Simulation summary

Task: estimate the HSE06-D3(BJ)//r2SCAN+rVV10 result for the reaction [C6H6N]* + GaMe3 → Me* + [C6H6N]GaMe2 (GaMe3 = trimethylgallium) at a full inhibitor layer of aniline (bound by aniline + OH* → C6H6N* + H2O; 4.2 per nm²), less one molecule per cell, on amorphous HfO2 with 6.7 OH per nm² (1.19 nm² cell) (remark: not checked against measurements; from a constrained structure, not a true saddle; one patch of a glass that a learned potential made; the products lie above the transition state).
Answer: TS energy relative to separated reactants 0.56 eV

Task: estimate the rev-vdW-DF2//r2SCAN+rVV10 result for the reaction [C6H6N]* + Ru(EtCp)2 → EtCp* + [C6H6N]Ru(EtCp) (Ru(EtCp)2 = bis(ethylcyclopentadienyl)ruthenium) at a full inhibitor layer of aniline (bound by aniline → C6H6N* + ½ H2; 5.4 per nm²), less one molecule per cell, on clean Cu(111) surface (1.48 nm² of surface per supercell) (remark: not checked against measurements; a higher saddle may lie on the way; a surface atom is drawn up, over an unknown barrier; an inhibitor lifts off the surface, over an unknown barrier; from a constrained structure, not a true saddle; the products lie above the transition state).
Answer: TS energy relative to separated reactants 3.15 eV

Q: What does transition-state theory on r2SCAN+rVV10 give for the reaction O-H* + RuCp2 → O-Ru(C5H5)* + CpH (RuCp2 = bis(cyclopentadienyl)ruthenium) on amorphous MoO3 with 4.1 OH per nm² (a model of molybdenum's native oxide) (1.46 nm² cell, gas at 10 Pa) (remark: this method missed its lab check on sticking probabilities; a structure isn't fully relaxed; an electron probably moves on adsorption; an upper limit; from a constrained structure, not a true saddle; its electronic state is in doubt; one patch of a glass that a learned potential made; the adsorbed molecule is an ion; with estimated vibrations)?
A: The log10(r_net / s⁻¹) per site at 150 °C, competing reactions neglected is -14.5, the log10(r_net / s⁻¹) per site at 250 °C, competing reactions neglected is -11.5, the log10(r_net / s⁻¹) per site at 350 °C, competing reactions neglected is -9.7 and the log10(r_net / s⁻¹) per site at 450 °C, competing reactions neglected is -8.3.

Q: What does r2SCAN+rVV10 give for the reaction Hf(MeCp)2Me(OMe) → Hf(MeCp)2(OMe)* + Me* (Hf(MeCp)2Me(OMe) = methoxo(methyl)bis(methylcyclopentadienyl)hafnium) at a full inhibitor layer of butanethiol (bound by BuSH → C4H9S* + ½ H2; 6.1 per nm²) on bare W(110) (1.48 nm² cell) (remark: not checked against measurements; from a constrained structure, not a true saddle)?
A: The TS energy relative to separated reactants is 7.18 eV, the activation barrier from the adsorbed state is 7.75 eV and the E_TS(inhibited) − E_TS(uninhibited), each at its best site is 10.26 eV.

Q: What does transition-state theory on rev-vdW-DF2//r2SCAN+rVV10 give for the reaction MoO2Cl2 → MoO2Cl* + Cl* at a full inhibitor layer of phenylphosphonic acid (bound by PhPO3H2 → PC6H6O3* + ½ H2; 2.0 per nm²), less one molecule per cell, on bare Mo(110) (1.54 nm² cell, gas at 10 Pa) (remark: not checked against measurements; an upper limit; with estimated vibrations)?
A: The log10(r_net / s⁻¹) per site at 250 °C, competing reactions neglected is 4.2, the log10(r_net / s⁻¹) per site at 400 °C, competing reactions neglected is 4.2 and the log10(r_net / s⁻¹) per site at 550 °C, competing reactions neglected is 4.1.

Q: What does r2SCAN+rVV10 give for H2 adsorbed on AlN(0001), with NH2 on three in four of the top Al atoms and NH3 on the rest, carrying the product of N-H* + Ru(acac)3 → N-Ru(acac)2* + Hacac (1.00 nm² cell) (remark: the polar slab has an unscreened field; the precursor's own reaction is doubtful)?
A: The shortest adsorbate–surface H–O distance (H of the adsorbate, O of the surface) is 2.55 Å and the sum of the Bader net atomic charges over the adsorbed molecule is -0.01 e.

Q: What does transition-state theory on optB88-vdW//r2SCAN+rVV10 give for the reaction HfCp(NMe2)3 → Hf(C5H5)(NMe2)2* + NMe2* (HfCp(NMe2)3 = (cyclopentadienyl)tris(dimethylamido)hafnium) on hydroxylated wurtzite ZnO(0001), with 5.6 bridging OH per nm² (1.08 nm² cell, gas at 10 Pa) (remark: r2SCAN+rVV10 missed its lab check on sticking probabilities; a lower, reacted state exists; includes a rearrangement of the surface; the adsorbed molecule has a nearly broken bond; the polar slab has an unscreened field; the saddle may be that of another motion; with estimated vibrations)?
A: The log10 of the rate constant from the adsorbed state in s⁻¹ at 250 °C is 6.2.

Q: What does transition-state theory on r2SCAN+rVV10 give for bis(ethylbenzene)molybdenum adsorbed on wurtzite CoO(0001) with 5.7 bridging OH per nm² (a model of cobalt's native oxide) (1.40 nm² cell) (remark: not checked against measurements)?
A: The E_a(molecular desorption, 250 °C) in the Arrhenius rate law is 1.01 eV, the base-10 logarithm of the Arrhenius A factor for non-dissociative desorption in s⁻¹ at 250 °C is 18.3, the log10 of the molecular desorption rate constant in s⁻¹ at 150 °C is 6.3, the log10 of the molecular desorption rate constant in s⁻¹ at 250 °C is 8.6, the log10 of the molecular desorption rate constant in s⁻¹ at 350 °C is 10.1 and the log10 of the molecular desorption rate constant in s⁻¹ at 450 °C is 11.2.

Q: What does transition-state theory on rev-vdW-DF2//r2SCAN+rVV10 give for H2O adsorbed on a full inhibitor layer of methanethiol (bound by MeSH → CH3S* + ½ H2; 6.3 per nm²) on clean Ru(0001) surface (1.57 nm² of surface per supercell) (remark: r2SCAN+rVV10 missed its lab check on layers' densities and losses)?
A: The E_a(molecular desorption, 250 °C) in the Arrhenius rate law is 0.36 eV, the log10 of the molecular desorption rate constant in s⁻¹ at 150 °C is 10.9, the log10 of the molecular desorption rate constant in s⁻¹ at 250 °C is 11.8, the log10 of the molecular desorption rate constant in s⁻¹ at 350 °C is 12.3 and the log10 of the molecular desorption rate constant in s⁻¹ at 450 °C is 12.7.

Task: estimate the transition-state theory on r2SCAN+rVV10 result for the reaction MoOCl(μ-O)* + H2 → MoHCl(OH)(μ-O)* on Si(100)-(2×1), with one H on each dimer atom, carrying the product of Si-H* + MoO2Cl2 → Si-MoO2Cl* + HCl (with one of its O inserted into a bond of the surface) (1.18 nm² surface unit cell, gas-phase pressure of 10 Pa) (remark: not checked against measurements; a barrierless path may exist; a spin crossing wasn't calculated; its electronic state is in doubt; the path was followed in a higher electronic state; the precursor's own reaction is doubtful).
Answer: Arrhenius E_a of the reaction from the adsorbed state at 250 °C 1.07 eV, log10(A / s⁻¹) for the reaction from the adsorbed state at 250 °C 13.2 and log10 of the rate constant from the adsorbed state in s⁻¹ at 250 °C 2.8

Q: What does r2SCAN+rVV10 give for the reaction [C4H9S]* + InMe3 → Me* + [C4H9S]InMe2 (InMe3 = trimethylindium) at a full inhibitor layer of butanethiol (bound by BuSH → C4H9S* + ½ H2; 5.6 per nm²), less one molecule per cell, on pristine TiN(100) (1.78 nm² of surface per supercell) (remark: not checked against measurements; in the adsorbed product the ligand only bridges to the surface; the reference layer relaxed to a lower form)?
A: The energy of the adsorbed products relative to the separated reactants is -0.24 eV.

Task: estimate the r2SCAN+rVV10 result for the reaction Ru(EtCp)2 → C14H17Ru* + H* (by C-H scission, on the surface's metal atoms; Ru(EtCp)2 = bis(ethylcyclopentadienyl)ruthenium) on bare cubic TaN(100), distorted (1.54 nm² of surface per supercell) (remark: this method missed its lab check on barriers; a higher saddle may lie on the way; a structure isn't fully relaxed; the ideal slab's distortion is peculiar to this cell).
Answer: activation barrier from the adsorbed state 1.02 eV and TS energy relative to separated reactants -0.17 eV

Q: What does transition-state theory on r2SCAN+rVV10 give for the reaction O-[C5H13O2Si]* + HfCl4 → O-HfCl3* + [C5H13O2Si]Cl at a full inhibitor layer of trimethoxy(propyl)silane (bound by Si(nPr)(OMe)3 + H* → SiC5H13O2* + CH4O; 2.0 per nm²) on amorphous WO3 with 4.1 OH per nm² (a model of tungsten's native oxide) (1.46 nm² cell, gas at 10 Pa) (remark: not checked against measurements; from a constrained structure, not a true saddle; one patch of a glass that a learned potential made; the separated products may be too high; with estimated vibrations)?
A: The log10(r_net / s⁻¹) per site at 150 °C, competing reactions neglected is -18.9, the log10(r_net / s⁻¹) per site at 250 °C, competing reactions neglected is -15.4 and the log10(r_net / s⁻¹) per site at 350 °C, competing reactions neglected is -13.0.

Q: What does ωB97M-V//r2SCAN+rVV10 give for the reaction RuO4 → RuO4 (which only trades O with the surface, and is left with no bond to it) on α-cristobalite SiO2(101) with 4.9 Cl per nm² (1.63 nm² cell) (remark: r2SCAN+rVV10 missed its lab check on barriers; its electronic state is in doubt)?
A: The activation barrier from the adsorbed state is 2.84 eV and the TS energy relative to separated reactants is 2.45 eV.

Task: estimate the HSE06-D3(BJ)//r2SCAN+rVV10 result for the reaction Ru(C5H5)* + H2 → RuH* + CpH on a-TiO2, 4.1 OH·nm⁻², with O-Ru(C5H5)* from ruthenocene (O-H* + RuCp2 → O-Ru(C5H5)* + CpH) (1.46 nm² of surface per supercell) (remark: not checked against measurements; a structure isn't fully relaxed; one patch of a glass that a learned potential made; the reference surface relaxed to a lower form).
Answer: energy of the separated products relative to the separated reactants 3.18 eV

Q: What does rev-vdW-DF2//r2SCAN+rVV10 give for the reaction MoF6 → MoF5(Cl)* + F* (in which the surface's Si-Cl bond parts, with what it took from the surface in brackets) on β-Si3N4(0001) with 6.0 Cl and 6.0 NH per nm² (1.50 nm² cell) (remark: not checked against measurements; a product has no bond to the surface, and might desorb)?
A: The energy of the adsorbed products relative to the separated reactants is -0.62 eV.